DFT results

Crystal, Case, Theory, Remark, Result
polar Pca2₁ phase of HfO2 with 3.12 cat.% Be and compensating vacancies on 1.56% of O sites, "(001) growth plane, 0% biaxial strain, disorder represented by a single quasi-random Hf31BeO63 supercell", r²SCAN+rVV10, not checked against measurements, "⟨ε^S⟩, static relative permittivity 20.9; ε⊥ (static, normal to the film plane, fixed strain) 21.8; orientationally averaged ε∞ 4.65; static relative permittivity εr along the long axis a at constant strain 18.4; static dielectric constant along b at fixed strain 22.6; static dielectric constant along the polar c axis at fixed strain 21.8"
"aluminum and scandium co-doped monoclinic Hf0.5Zr0.5O2 (P21/c) on 6.25% and 6.25% of cation sites respectively, with 3.12% of O sites vacant for charge compensation", "zero external stress, random alloy modelled by one Hf14Zr14Al2Sc2O62 SQS", HSE06, -, "⟨ε^S⟩, static relative permittivity 18.2; lowest eigenvalue of the clamped static dielectric tensor 15.6; middle principal static relative permittivity at fixed strain 18.9; largest principal low-frequency dielectric constant, clamped (fixed strain) 20.0"
"Pca2_1 ZrO2:(Gd,Ga) with 6.25% Gd and 6.25% Ga on the cation sublattice and 3.12% charge-compensating V_O on the O sublattice", "zero external stress, random alloy modelled by one Zr28Gd2Ga2O62 SQS", r²SCAN+rVV10, -, "⟨ε^S⟩, static relative permittivity 32.8; static relative permittivity εr along the long axis a at constant strain 21.9; static dielectric constant along b at fixed strain 25.9; static dielectric constant along the polar c axis at fixed strain 50.6"
"t-phase (P42/nmc) HfO2 containing 12.5 at.% Y on a cation basis and compensating V_O on 3.12% of the O sites, with Y successively filling adjacent cation planes parallel to (001) of the polar phase", Hf28Y4O62 cell at its equilibrium lattice parameters, HSE06, "the same calculation in r2SCAN+rVV10 missed its lab check; the tetragonal cell is distorted, and is tetragonal only on average", "⟨ε^S⟩, static relative permittivity 27.7; lowest eigenvalue of the clamped static dielectric tensor 22.9; middle principal static relative permittivity at fixed strain 29.8; largest principal low-frequency dielectric constant, clamped (fixed strain) 30.3"
Ti-doped monoclinic HfO2 (P21/c) with 6.25% of cation sites substituted, "epitaxially strained to the (001) plane of the polar phase at +3% biaxial strain, in its own lowest-energy orientation, single Hf30Ti2O64 SQS", r²SCAN+rVV10, not checked against measurements, "⟨ε^S⟩, static relative permittivity 19.0; clamped static ε⊥ with the long axis and the twofold axis in-plane 21.4; orientationally averaged ε∞ 4.68; lowest eigenvalue of the clamped static dielectric tensor 15.6; middle principal static relative permittivity at fixed strain 19.7; largest principal low-frequency dielectric constant, clamped (fixed strain) 21.6"
tetragonal (P42/nmc) Hf0.5Zr0.5O2 with La on 6.25% of the cation sites and Ta on 6.25% of the cation sites, "stress-free, one quasi-random Hf14Zr14La2Ta2O64 cell", r2SCAN, the same calculation in r2SCAN+rVV10 missed its lab check, "⟨ε^S⟩, static relative permittivity 56.1; lowest eigenvalue of the clamped static dielectric tensor 21.7; middle principal static relative permittivity at fixed strain 69.1; largest principal low-frequency dielectric constant, clamped (fixed strain) 77.6"
Na/F co-doped SrTiO3 perovskite (1 Na replacing Sr and 1 F replacing O per 8 f.u.), "clamped single-domain crystal at 0 K, lowest-energy atomic arrangement found, optimized at zero stress, space group Cm, referred to pseudocubic axes a ≤ b ≤ c", PBEsol, "the same calculation in r2SCAN+rVV10 missed its lab check; functionals disagree over twofold along one direction; the cell is polar, so this may be a frozen ferroelectric's response; omits the quantum motion that keeps real SrTiO3 non-polar", average static permittivity ⟨εs⟩ 138; static dielectric constant along a 132; static dielectric constant along b 132; εc(0) 151
polar orthorhombic (Pca21) HfO2 with Nb on 6.25% of the cation sites and N on 3.12% of the anion sites, "stress-free, one quasi-random Hf30Nb2O62N2 cell", HSE06, -, "⟨ε^S⟩, static relative permittivity 22.3; static relative permittivity εr along the long axis a at constant strain 18.9; static dielectric constant along b at fixed strain 24.1; static dielectric constant along the polar c axis at fixed strain 23.8"
"P42/nmc tetragonal ZrO2, La on 12.5% of cation sites, compensating O vacancies on 3.12% of O sites", "zero external stress, random alloy modelled by one Zr28La4O62 SQS", LDA, the same calculation in r2SCAN+rVV10 missed its lab check, "⟨ε^S⟩, static relative permittivity 33.6; lowest eigenvalue of the clamped static dielectric tensor 26.1; middle principal static relative permittivity at fixed strain 32.4; largest principal low-frequency dielectric constant, clamped (fixed strain) 42.2"
"strontium-doped ZrO2, monoclinic P21/c polymorph, 6.25% cation-site substitution, 3.12% of O sites vacant as compensation", "epitaxially strained to the (001) plane of the polar phase at 0% biaxial strain, in its own lowest-energy orientation, single Zr30Sr2O62 SQS", LDA, not checked against measurements, "⟨ε^S⟩, static relative permittivity 19.4; static relative permittivity perpendicular to the film plane, strain held fixed, long axis along the normal and twofold axis lying in the plane 16.5; orientationally averaged ε∞ 5.19; lowest eigenvalue of the clamped static dielectric tensor 16.4; middle principal static relative permittivity at fixed strain 20.6; largest principal low-frequency dielectric constant, clamped (fixed strain) 21.3"
monoclinic (P21/c) ZrO2 with Be on 6.25% of the cation sites and compensating vacancies on 3.12% of the O sites, "stress-free, one quasi-random Zr30Be2O62 cell", r²SCAN+rVV10, -, "⟨ε^S⟩, static relative permittivity 18.2; lowest eigenvalue of the clamped static dielectric tensor 15.6; middle principal static relative permittivity at fixed strain 18.8; largest principal low-frequency dielectric constant, clamped (fixed strain) 20.2"
perovskite SrTiO3 with 1 Bi for Sr and 1 Li for Sr in 8 formula units, "lowest arrangement found, stress-free, space group P4mm, pseudocubic axes a ≤ b ≤ c, single domain at 0 K and fixed strain", r²SCAN+rVV10 with PBEsol's Born charges and ε∞, "this method missed its lab check; the cell is polar, so this may be a frozen ferroelectric's response; omits the quantum motion that keeps real SrTiO3 non-polar", average static permittivity ⟨εs⟩ 75.2; static dielectric constant along a 98.7; static dielectric constant along b 98.7; εc(0) 28.0
rutile TiO2 with 1 Zn_Ti and 2 H_i per 8-f.u. cell, "lowest-energy configuration found, relaxed at zero stress, space group Cm, ideal rutile axes a ≤ b, single domain, clamped, 0 K", r²SCAN+rVV10 with PBEsol's Born charges and ε∞, this method missed its lab check; undoped rutile TiO2 comes out much too soft, average static permittivity ⟨εs⟩ 58.5; static dielectric constant along a 44.2; static dielectric constant along b 43.4; εc(0) 87.9
P21/c-phase Hf0.25Zr0.75O2 with an uncompensated oxygen-vacancy concentration of 4.69% of oxygen sites, "zero external stress, random alloy modelled by one Zr24Hf8O61 SQS", r2SCAN, not checked against measurements, "⟨ε^S⟩, static relative permittivity 19.7; orientationally averaged ε∞ 5.57; lowest eigenvalue of the clamped static dielectric tensor 15.9; middle principal static relative permittivity at fixed strain 20.7; largest principal low-frequency dielectric constant, clamped (fixed strain) 22.6"
perovskite SrTiO3 supercell of 4 formula units with 2 Ti replaced by Al and 1 O removed, "lowest arrangement found, stress-free, space group P4/mmm, pseudocubic axes a ≤ b ≤ c, single domain at 0 K and fixed strain", PBEsol, the same calculation in r2SCAN+rVV10 missed its lab check; omits the quantum motion that keeps real SrTiO3 non-polar, average static permittivity ⟨εs⟩ 52.6; static dielectric constant along a 35.0; static dielectric constant along b 35.0; εc(0) 87.7
perovskite-type BaTiO3 in which calcium replaces 2 of the barium atoms in 8 formula units, "one special quasirandom structure, stress-free geometry, space group P4mm, pseudocubic a ≤ b ≤ c, mechanically clamped single domain at 0 K", LDA, "the same calculation in r2SCAN+rVV10 missed its lab check; the perovskite cell's tilts and polarity may come from its cation order; the cell is polar, so this may be a frozen ferroelectric's response", average static permittivity ⟨εs⟩ 230; static dielectric constant along a 329; static dielectric constant along b 329; εc(0) 33.4
"monoclinic (P21/c) ZrO2 supercell with 6.25 La atoms per 100 cation sites and 1.56 compensating vacancies per 100 O sites, with the dopants filling consecutive cation planes stacked along [001] of the polar phase", Zr30La2O63 cell at its equilibrium lattice parameters, LDA, -, "⟨ε^S⟩, static relative permittivity 19.9; lowest eigenvalue of the clamped static dielectric tensor 16.6; middle principal static relative permittivity at fixed strain 20.7; largest principal low-frequency dielectric constant, clamped (fixed strain) 22.5"
tetragonal (P42/nmc) ZrO2 with In on 12.5% of the cation sites and Ta on 12.5% of the cation sites, "stress-free, one quasi-random Zr24In4Ta4O64 cell", r2SCAN, "the same calculation in r2SCAN+rVV10 missed its lab check; the tetragonal cell is distorted, and is tetragonal only on average", "⟨ε^S⟩, static relative permittivity 57.6; lowest eigenvalue of the clamped static dielectric tensor 18.5; middle principal static relative permittivity at fixed strain 55.0; largest principal low-frequency dielectric constant, clamped (fixed strain) 99.2"
anatase cell of 8 TiO2 units with gallium replacing 2 of the titanium atoms and 2 Li in the interstices, "stress-free P-1 cell, most stable atomic arrangement found, axes from the ideal anatase lattice (a ≤ b), evaluated for a single domain at 0 K with strain clamped", r²SCAN+rVV10 with PBEsol's Born charges and ε∞, this method missed its lab check, average static permittivity ⟨εs⟩ 51.1; static dielectric constant along a 81.1; static dielectric constant along b 47.7; εc(0) 24.7
"magnesium-doped HfO2, monoclinic P21/c polymorph, 3.12% cation-site substitution, 1.56% of O sites vacant as compensation", "epitaxially strained to the (111) plane of the polar phase at -1% biaxial strain, in its own lowest-energy orientation, single Hf31MgO63 SQS", PBEsol, not checked against measurements; the monoclinic phase is strongly distorted, "⟨ε^S⟩, static relative permittivity 22.1; static permittivity normal to the film at fixed strain, with its long axis at about 55° to the film's normal, its twofold axis at about 55° to the film's normal and the normal within its acute angle 20.2; orientationally averaged ε∞ 4.87; lowest eigenvalue of the clamped static dielectric tensor 15.6; middle principal static relative permittivity at fixed strain 21.2; largest principal low-frequency dielectric constant, clamped (fixed strain) 29.5"
"TiO2 (anatase, 12 f.u.) with 2 of the Ti sites occupied by In and 1 of the O sites vacant", "lowest-energy arrangement identified, zero stress, space group P1, ideal anatase setting with a ≤ b, monodomain, clamped (constant-strain) response at 0 K", r²SCAN+rVV10 with PBEsol's Born charges and ε∞, this method missed its lab check, average static permittivity ⟨εs⟩ 34.9; static dielectric constant along a 39.0; static dielectric constant along b 44.3; εc(0) 21.4
"Zr-doped monoclinic HfO2 (P21/c, 75% of cation sites) with the dopants successively filling adjacent cation planes perpendicular to the a axis of the polar phase", Zr24Hf8O64 cell at its equilibrium lattice parameters, r2SCAN, -, "⟨ε^S⟩, static relative permittivity 19.5; lowest eigenvalue of the clamped static dielectric tensor 16.0; middle principal static relative permittivity at fixed strain 20.3; largest principal low-frequency dielectric constant, clamped (fixed strain) 22.1"
"monoclinic (P21/c) HfO2 with Al on 6.25% of the cation sites, compensating vacancies on 1.56% of the O sites and uncompensated vacancies on 3.12% of the O sites", "stress-free, one quasi-random Hf30Al2O61 cell", r2SCAN, not checked against measurements, "⟨ε^S⟩, static relative permittivity 17.3; orientationally averaged ε∞ 4.75; lowest eigenvalue of the clamped static dielectric tensor 14.5; middle principal static relative permittivity at fixed strain 17.7; largest principal low-frequency dielectric constant, clamped (fixed strain) 19.6"
polar Pca2₁ phase of ZrO2 with 6.25 cat.% Lu and compensating vacancies on 1.56% of O sites, "(001) growth plane, +2% biaxial strain, disorder represented by a single quasi-random Zr30Lu2O63 supercell", r2SCAN, not checked against measurements, "⟨ε^S⟩, static relative permittivity 28.2; ε⊥ (static, normal to the film plane, fixed strain) 30.2; orientationally averaged ε∞ 4.94; static relative permittivity εr along the long axis a at constant strain 22.4; static dielectric constant along b at fixed strain 32.0; static dielectric constant along the polar c axis at fixed strain 30.2"